Calculated properties

α-quartz BeF2 (P3121) / HSE06@PBE / theoretical widest gap near the Fermi level 10.47 eV / theoretical gap between filled and empty levels 10.47 eV
ordered In0.5Ga0.5P (Pmn21), neutral v_P defect (next to 1 Ga and 3 In), -2.25% biaxial strain in the (001) plane, 32-atom supercell / r2SCAN / theoretical widest gap near the Fermi level 0.348 eV / theoretical gap between filled and empty levels 0.000 eV; vs measured: undoped In0.5Ga0.5P (alloy, F-43m): band gap = 1.9 eV (298 K, direct, random alloy (disordered Ga/In))
In2GaSc3N6 (P31m) / PET-OMAD-S (machine-learned potential) / shear modulus (Hill average) 50.53 GPa / Young's modulus (Hill average) 135.6 GPa / elastic constant C11 231.4 GPa / elastic constant C12 117.2 GPa / elastic constant C13 110.9 GPa / elastic constant C33 166.9 GPa
BiSb (R3m), (11-20) slab, 9.0 Å thick / PBEsol+D3(BJ) / theoretical smallest direct gap 0.283 eV
C2Ge3Si3Sn2 (R3m) / r2SCAN (remark: doubtful) / density of states within about 0.2 eV of the Fermi level 0.101 states/eV per atom
TiSi (Cmmm), (010) surface, 6.2 Å film / PBE+rVV10L (remark: doubtful: it includes the strain energy of another functional's geometry) / surface energy 1.4 J/m2
tetragonal O3W (P4/ncc), (100) slab, 10.5 Å thick / PBEsol / ionization energy 8.6 eV
CuORb (I4/mmm), Ag_Cu defect, on 1 of 12 sublattice sites / PBEsol / substitution energy 0.5 eV
NbSi8TaW2 (Cmm2) / PBE (remark: doubtful: it includes the strain energy of another functional's geometry) / energy of formation -0.4 eV/atom
Al2NiTi (I4/mmm), (100) slab, 6.5 Å thick / LDA / density of states within about 0.2 eV of the Fermi level 1.151 states/eV per atom / spin polarisation near the Fermi level 8.29 % / largest spin moment on one atom 0.166 μB
NiPdSi2 (Pmm2) / r2SCAN / volume 13 Å³/atom
MoFe2B4 (Immm), (001) surface, 6.3 Å film / PBEsol / work function 4.7 eV
Al4GeO8 (C2/m), neutral H interstitial, 26-atom cell, from the pure elements / MACE-MPA-0 (machine-learned potential) / defect formation energy 0.5 eV
CoF4Mg (Cmmm), (010) slab, 6.6 Å thick / PBE+U (remark: doubtful: it includes the strain energy of another functional's geometry) / surface energy 0.5 J/m2
ordered In0.2Al0.8Sb (Imm2), (100) slab, 6.7 Å thick / PBE / mean distance to the nearest neighbour 2.708 Å / distance between the film's outermost nuclei 5.227 Å / shortest distance between two atoms 2.675 Å
α-Zr (P63/mmc), (0001) surface, 10.3 Å film / PBEsol / surface energy 1.8 J/m2; vs measured: Zr (α (hcp), P63/mmc): mean surface energy = 1.9 J/m²
NbO4Sc (Pmc21), Zr_Nb defect, on 1 of 4 sublattice sites / PBE / substitution energy 0.2 eV
HgZnO2 (P3m1), (11-20) surface, 6.8 Å film / r2SCAN+D4 / ionization energy 6.4 eV
PdCuGe4 (R-3m) / r2SCAN+rVV10 / energy of formation 0.0 eV/atom
O2STeZr2 (P21), N_S defect, on 1 of 4 sublattice sites / PBE / substitution energy 2.0 eV
GeMoSi5W2 (Cm), (010) slab, 4.5 Å thick / PBEsol / surface energy 2.3 J/m2
pyrite-type PdSb2, (001) slab, 6.5 Å thick / PBE (remark: doubtful) / density of states within about 0.2 eV of the Fermi level 0.285 states/eV per atom
TaGe2, (0001) film, about 9 Å thick / WC / work function 4.4 eV
C5GeSi6 (Pmm2), Al_Si defect (site 3 of 4), on 1 of 24 sublattice sites / PBEsol / lattice constant a 3.125 Å / lattice constant b 9.801 Å / lattice constant c 4.576 Å / mean distance from the doped site to its 4 nearest neighbours 2.009 Å / change in volume per atom 0.788 %